DFT results

Crystal & Symmetry & System & Method & Remark & Result \\
\hline
ZrO$_{2}$ & - & (101)-oriented film, ca. 15 Å thick, outermost oxygen exchanged for selenium & PBEsol & - & IP 5.95 eV \\
HfZr & P-6m2 & (11-20) surface, 4.8 Å film & PET-OMat-S (machine-learned potential) & - & surface formation energy 1.64 J m-2 \\
Ca$_{3}$Ag$_{3}$SbP$_{2}$ & P$\bar{6}$2m & - & PET-MAD-S 1.6 (machine-learned potential) & - & atomic volume 21.6 A^3/atom \\
In$_{4}$N$_{3}$P & P$\bar{4}$3m & silicon-for-phosphorus substitution, 1 out of 4 & LAK & doubtful: it includes the strain energy of another functional's geometry & substitutional energy 2.93 eV \\
Ta$_{2}$W$_{2}$Mo$_{3}$ & C2/m & (110) face, film 4.4 angstroms in thickness & PBEsol & - & average DOS within approximately ±0.2 eV of the Fermi level 0.983 states/eV per atom \\
HfZrS4 & P21/m & sheet, 1 layer & r2SCAN+rVV10 & - & conduction band minimum below the vacuum level 5.26 eV \\
Hf$_{2}$Ta$_{3}$NbC$_{6}$ & Pm & neutral vacancy on the hafnium sublattice (site 2 of 2), 24-atom supercell, elemental reference states & vdW-DF2 & doubtful: it includes the strain energy of another functional's geometry & defect formation enthalpy ΔH$_{f}$ 4.55 eV \\
VNiSi & F$\bar{4}$3m & neutral vanadium interstitial, 24 atoms per supercell & PBE & doubtful: the average over energy may be far from the value at the Fermi level itself, and can even change the other way & average DOS within approximately ±0.4 eV of the Fermi level 1.062 states/eV per atom \\